freestanding (001)-oriented tetragonal HfO2 (P42/nmc) thin film with a thickness of 2 cation layers, indexed with a = 3.6 Å, b = 3.6 Å, c = 5.2 Å, coverage of 2 H2O per 25 Å² on each surface | r2SCAN on r2SCAN+rVV10 geometries (remark: the same calculation in r2SCAN+rVV10 missed its lab check; it may have no barrier to the lower form; the bare film was held to its symmetry; only metastable) | energy change from the bare film (per H2O taken up, negative if favorable): -1.098 eV
non-crystalline In-Zn oxide of metal composition In:Zn = 5:1, O atom (of a hydroxyl; neighbours In at 2.09 Å (which has 5 O), In at 2.16 Å (6 O); H at 0.978 Å; 0.98 Å from the defect) at an O vacancy holding two H (charge +2; as one H on metal and a hydroxyl; the missing O was bonded to 2 In and 1 Zn; nearest metals Zn at 1.8 Å, In at 2.2 Å, In at 2.5 Å, In at 3.4 Å and In at 3.4 Å) | r2SCAN ΔSCF (remark: a learned potential made the glass; without the cell's charged background, about 0.2 eV higher per unit of positive charge) | core-level O 1s binding-energy shift (relative to its element's mean in the defect-free film): 1.71 eV
Ca-doped polar orthorhombic HfO2 (Pca2₁) with Ca on 6.25% of cation sites and charge-compensating vacancies on 3.12% of O sites, biaxially strained (+2%) (001) film, single Hf30Ca2O62 SQS, coherent polarization reversal, O-crossing path through Pbcm (cation planes traversed) | r2SCAN+rVV10 | mean travel of the anions relative to the cations: 0.722 Å | effective charge of an anion over its travel: -2.05 e
hydroxylated (101) face of α-cristobalite SiO2 with 4.9 OH nm⁻² present as single silanols, band of the bend of CH bonded to two C and Hf (the 5th highest in wavenumber of 6 such; 2 modes per cell) at the reacting site before the step O-Hf(C5H5)(NMe2)(OH)* + H2O → O-Hf(C5H5)(OH)2* + HNMe2 (earlier: HfCp(NMe2)3 binds at O-H and loses NMe2 as HNMe2, then H2O replaces the grafted group's NMe2 with OH, releasing HNMe2), simulation cell of 1.6 nm² | r2SCAN+rVV10 (remark: such values missed their lab check in r2SCAN+rVV10) | harmonic wavenumber (intensity-weighted mean): 919 cm-1 | harmonic wavenumber with D in place of H: 741 cm-1
monoclinic P21/c HfO2 co-doped with Y (12.5%) and Mo (6.25%) on the cation sublattice, cell and ions relaxed to zero stress, single Hf26Y4Mo2O64 SQS cell | r2SCAN+rVV10 | mean Born effective charge of Y: 3.98 e | mean Born effective charge of Hf: 5.19 e | mean Born effective charge of Mo: 6.30 e | mean Born effective charge of O: -2.56 e
non-crystalline Ga-Zn oxide of metal composition Ga:Zn = 1:5, Zn atom (bonded to 4 O at 1.96 to 2.17 Å), defect-free, melt-quenched sample 7 | r2SCAN with semicore states (remark: such values missed their lab check; a learned potential made the glass) | quadrupole coupling C_Q of ⁶⁷Zn: 27.3 MHz
rutile SnO2, Al_Sn-Nb_Sn associate, ground-state configuration in each charge state | DFT (r2SCAN) (remark: not checked against measurements) | lowest principal value of the elastic dipole (positive if it expands the crystal) (charge 0): -18.2 eV | middle principal value of the elastic dipole (positive if it expands the crystal) (charge 0): -13.5 eV | highest principal value of the elastic dipole (positive if it expands the crystal) (charge 0): -9.3 eV
fourth transition state in the aqueous cleavage of the Si-N bond of SiF3-NHSiF3 (a cluster model of silicon nitride) by F⁻, 3 further explicit waters, etchant at 1 mol/L, associative path; at this point: Si-N breaks | B3LYP-D4/C-PCM | Si-N distance (bond to the leaving group): 2.885 Å | magnitude of the imaginary frequency: 52 cm-1
H interstitial in amorphous In-Ga-Zn-O (In:Ga:Zn = 3:2:1), 174-atom model no. 5 | HISS + transition-state theory with r2SCAN prefactors (remark: a learned potential made the glass; the activation energy is too high, to judge by measurements) | log10 of the diffusivity's Arrhenius prefactor in cm²/s (charge +1, 100 to 400 °C): -1.7
decomposition of adsorbed CH2CCHC to adsorbed CH2C and adsorbed CHC on Ir(111) with 3.9 preadsorbed N atoms per nm², A = 1.03 nm² | harmonic transition-state theory on rev-vdW-DF2 (remark: this method missed its lab check on clean surfaces' barriers) | log10 of the forward rate constant in s⁻¹ (200 °C): -1.0 | log10 of the forward rate constant in s⁻¹ (300 °C): 1.6 | log10 of the forward rate constant in s⁻¹ (400 °C): 3.4 | log10 of the backward rate constant in s⁻¹ (300 °C, per site at unit coverages): 4.1
ordered Hf0.5Zr0.5O2 (Pc), Al_Zr-W_Hf associate, polar orthorhombic phase, Hf and Zr in alternate (001) planes, charge -3, spin 1, about C1 symmetry, nucleus: Hf with 7 O at 2.07 to 2.22 Å, 3.31 Å from the atom with the most spin | PBEsol on HSE06 geometries | net spin on the atom (in its Voronoi cell): 0.041 electrons
breaking of the Ga-O bond in [Ga(OH)3-OSi(OH)3]⁻ (a model cluster for gallium silicate) by H3PO4 in aqueous solution, plus 3 explicit H2O, etchant conc. 1 M, route beginning with attachment of the incoming group to the metal | ωB97M-V/SMD//B3LYP-D4 (remark: this method missed its lab check; includes the metal's uptake of water; the metal may hold too few waters; forms with a further bridge, which can be much lower, were left out) | Gibbs energy of the first intermediate relative to the separated reactants (with the bond whole and a new group other than water on the metal, 25 °C): -44.6 kJ/mol | Gibbs energy of the product complex relative to the separated reactants (25 °C): -29.7 kJ/mol
zircon-type HfSiO4, Al_Si-La_Hf associate, charge -1, spin 1/2, about C1 symmetry, nucleus: O with 1 Si at 1.64 Å and 2 Hf at 2.13 to 2.27 Å, 2.59 Å from the atom with the most spin | DD-PBE0 on HSE06 geometries | isotropic ¹⁷O hyperfine coupling a: -12.7 MHz | axial ¹⁷O hyperfine coupling b (A∥ = a + 2b): -3.84 MHz | quadrupole coupling eQVzz/h of ¹⁷O: 3.29 MHz | net spin on the atom (in its Voronoi cell): 0.020 electrons
amorphous 2:1:2 indium-gallium-zinc oxide, O atom (bonded to 3 In and 1 Zn; 3.02 Å from the defect) at an O vacancy (charge 0; the missing O was bonded to 1 In and 3 Zn; nearest metals Zn at 1.5 Å, In at 1.9 Å, Zn at 2.3 Å, Zn at 2.5 Å and Zn at 3.7 Å) | LAK on r2SCAN geometries (remark: such values missed their lab check; a learned potential made the glass) | quadrupole coupling C_Q of ¹⁷O: 1.06 MHz
Si (Fd-3m), interstitial As at the 30° Shockley partial, Burgers vector 1/6⟨112⟩, line along ⟨110⟩, glide plane (111), core structure: glide set, with its core atoms paired along the line, one defect per 15.4 Å of line | DFT (r2SCAN) | distance from As to its nearest atom (in the bulk, charge 0): 2.26 Å | Löwdin charge of As (in the bulk, charge 0): -0.04 e | Hirshfeld moment of As (in the bulk, charge 0): 0.35 μB | relaxation volume (in the bulk, charge 0): 19.9 Å³
amorphous 1:4:1 indium-gallium-zinc oxide, Ga atom (neighbours O at 1.85, 1.88 and 1.90 Å; H at 2.07 Å; nearest metal Ga at 2.92 Å; 1.83 Å from the defect) with the most spin in its sphere at an O vacancy holding one H (charge 0; as H on metal; the missing O was bonded to 2 Ga and 1 Zn; nearest metals Ga at 1.8 Å, Ga at 1.9 Å, Zn at 2.1 Å, Zn at 3.5 Å and In at 3.7 Å) | HSE06 on r2SCAN geometries (remark: not checked against measurements; a learned potential made the glass; it may ionize in a larger cell; this method's Ga and In couplings were 30 to 70% too small in two measured radicals; the isotropic part lacks core polarization; this form is never the stable one in HSE06) | isotropic ⁶⁹Ga hyperfine coupling: 2840 MHz | principal ⁶⁹Ga hyperfine value (smallest in size): 2772 MHz | principal ⁶⁹Ga hyperfine value (middle in size): 2775 MHz | principal ⁶⁹Ga hyperfine value (largest in size): 2971 MHz
a single F adatom on bare WC(0001), ending in W | r2SCAN+rVV10 | distance to the nearest W atom (at its lowest site): 2.20 Å | height above the clean surface's outermost atom (at its lowest site): 1.39 Å | Bader charge (at its lowest site): -0.74 e | magnitude of its Hirshfeld spin moment (at its lowest site): 0.00 μB
(2×1)-reconstructed Ge(100) surface with each dimer atom capped by one H, C atom (in C4H12NSi; bonded to 3 H and C; one of 2 alike) of the adsorbed product of the step Ge-H* + SiH2(NEt2)2 → Ge-SiH2(NEt2)* + HNEt2, coverage 0.78 × 10¹⁴ cm⁻² | r2SCAN ΔSCF on r2SCAN+rVV10 geometries (remark: its lab check passed, but had no case like this; the product may have lower forms) | core-level C 1s binding energy (from the vacuum level of the adsorbate-free surface, calibrated to one measured line): 289.50 eV
Al₇BN₈ (Cm), Bi substitutional on Al, an ordered alloy, on the 4b site with 4 N neighbours at a mean 1.88 Å | hybrid DFT (HSE06) (remark: the carriers may be the host's own; a charge may not be stable) | lowest stable charge: -2 e
TiB2 (P6/mmm), Au diffusion by exchange with a vacancy, Ti-site substitutional–vacancy pair, vacancy also on the Ti site | optB86b-vdW on r2SCAN geometries (remark: not checked against measurements; may not be converged with the cell's size) | solute-vacancy binding energy (positive if they attract): 0.47 eV
conversion of adsorbed CH3CH2OH to adsorbed CH2CH2OH plus adsorbed hydrogen on Ru(0001) covered beforehand by 1.3 hfac per nm², 1.59 nm² cell, hfac: hexafluoroacetylacetonate | optB88-vdW//rev-vdW-DF2 (remark: the same calculation in rev-vdW-DF2 missed its lab check on clean surfaces' barriers) | activation barrier from the adsorbed reactant: 0.88 eV | reverse activation barrier from the separately adsorbed products: 0.86 eV
Hf–N bond scission by HCl(aq) in the HfF3-NH2 cluster model of an oxidized Hf nitride surface, 3 extra explicit H2O, [preassociated etchant] = 1 M, via initial coordination of the entering group to the metal | DLPNO-CCSD(T)/CBS//B3LYP-D4 plus ωB97M-V/SMD solvation (remark: this method missed its lab check; the change with temperature is unreliable; the metal has fewer neighbors than in many solids, so may react far more easily than its film; the metal may hold too few waters; ωB97M-V's barriers on metals are below measured ones) | log10 of the Eyring rate per bond in s⁻¹ (80 °C, 1 mol/L of preassociated etchant): 6.1
N on O's site near the interface of amorphous Al2O3 on β-Ga2O3(-201), 1.1 Å deep, β-Ga2O3 side of interface 1 | DFT (r2SCAN) (remark: one site in one model; the same calculation in HSE06 missed its lab check) | transition level above valence band of β-Ga2O3 (+1/0): 0.48 eV | transition level above valence band of β-Ga2O3 (0/-1): 2.16 eV
InGaZnO4 (R3m) with Sb on 6.25% of the Ga sites (7.7×10²⁰ cm⁻³), crystal with Ga and Zn in separate layers, periodic array of neutral dopants, at the undoped r2SCAN lattice, site symmetry 3m, no spin-orbit coupling | DFT (r2SCAN) (remark: not checked against measurements; another form is close in energy, and other methods may prefer it; one dopant per cell can't show mixed charge states) | number of free carriers per dopant in the host's bands: 0.00
low-density non-crystalline InGaZnO4 (mass density 4.75 g/cm³), O atom (neighbours Ga at 1.84 Å (which has 4 O), In at 2.11 Å (6 O), In at 2.20 Å (5 O)), defect-free, melt-quenched sample 7, broadened by 1 eV, energy scale aligned to the experimental peak of ZnO | r2SCAN with a full core hole (remark: such values missed their lab check; a learned potential made the glass) | onset of the O K-edge absorption (where the cross-section reaches 0.25 Mb): 531.87 eV | centroid of the O K-edge absorption (over 528 to 548 eV): 538.37 eV | peak energy of the O K-edge absorption (1st of 3 peaks): 533.4 eV | peak energy of the O K-edge absorption (2nd of 3 peaks): 537.7 eV | peak energy of the O K-edge absorption (3rd of 3 peaks): 543.9 eV
the gas-phase ligand exchange WOF4 + GeH4 → WH(O)F3 + GeH3F | CCSD(T)//ωB97X-D3(BJ) (remark: not checked against measurements) | reaction enthalpy at 298 K: 80.7 kJ/mol
GaP (F-43m) with Be replacing 3.12% of the Ga atoms (7.7×10²⁰ cm⁻³), periodically repeated neutral dopants, lattice constants fixed at the undoped r2SCAN values, no SOC | TASK on r2SCAN geometries (remark: not checked against measurements) | shift of the valence band edge on doping (aligned at the host's cores): 0.066 eV | spectral weight kept by the valence band edge: 99 % | share of the valence band edge on Be: 0.5 % | shift of the conduction band edge on doping (aligned at the host's cores): 0.060 eV | spectral weight kept by the conduction band edge: 98 % | share of the conduction band edge on Be: 0.4 %
aqueous-phase scission of the hafnium–oxygen bond in Hf(OH)F2-OHf(OH)3 (a molecular model for HfO2) by the HF2⁻ ion, plus 3 explicit H2O, etchant conc. 1 M, route beginning with attachment of the incoming group to the metal | LC-ωPBE-D3(BJ)/SMD//B3LYP-D4 (remark: this method missed its lab check; the change with temperature is unreliable; the metal has fewer neighbors than in many solids, so may react far more easily than its film; the metal may hold too few waters; ωB97M-V's barriers on metals are below measured ones; forms with a further bridge, which can be much lower, were left out) | log10 of the Eyring rate per bond in s⁻¹ (80 °C, 1 mol/L of etchant): 3.5
non-crystalline In-Zn oxide of metal composition In:Zn = 2:1, In atom (bonded to 6 O and 1 H; to 6 O without the defect; 2.37 Å from the defect) at interstitial H (charge -1; as H on metal; nearest metals In at 1.8 Å, In at 2.1 Å, In at 2.4 Å, Zn at 3.0 Å and Zn at 3.1 Å) | DFT (r2SCAN) (remark: not checked against measurements; a learned potential made the glass; usually not the lowest form at this charge; without the cell's charged background, about 0.2 eV higher per unit of positive charge; with the core hole its sign may differ) | initial-state In 1s binding-energy shift (relative to its element's mean in the defect-free film): -0.16 eV | initial-state In 1s binding-energy shift (relative to the same atom without the defect): -0.09 eV
Mg-doped polar orthorhombic HfO2 (Pca2₁) with Mg on 6.25% of cation sites and charge-compensating vacancies on 3.12% of O sites, (001) layer, -2% biaxial strain, one quasi-random Hf30Mg2O62 structure, lowest polarization-inversion path found with no constraint on the path, 32 formula units | DFT (PBEsol) (remark: not checked against measurements) | switching barrier: 33.8 meV per formula unit
Sn_1 on Mo(211) | DFT (PBEsol) (remark: the same calculation in r2SCAN+rVV10 missed its lab check on barriers) | hopping diffusion barrier in the easiest direction: 0.379 eV | hopping diffusion barrier in the second easiest direction: 1.690 eV | barrier for exchange with a surface atom: 1.673 eV
protonolysis reaction Sc(CH3O)2Cl(g) + CH3OH(g) → Sc(CH3O)3(g) + HCl(g) | PW6B95-D3(BJ)//ωB97X-D3(BJ) (remark: the same calculation in ωB97M-V missed its lab check on transition metals' reaction enthalpies) | reaction enthalpy at 298 K: 44.9 kJ/mol